Calculated properties

Si vacancy near the interface of SiO2 on the polar faces of 4H-SiC (model 4), site bound to 4 C in 4H-SiC, 3.8 Å from interface 2, where its (0001̄) carbon face meets SiO₂ by TASK (remark: one site in one model; the same calculation in HSE06 missed its lab check) -> -1/-2 CTL referenced to the 4H-SiC VBM 1.92 eV, -2/-3 CTL referenced to the 4H-SiC VBM 2.45 eV, -3/-4 CTL referenced to the 4H-SiC VBM 2.96 eV